LiInSi2N4 in I-42m, #121 by r2SCAN -> formation enthalpy -0.9 eV/atom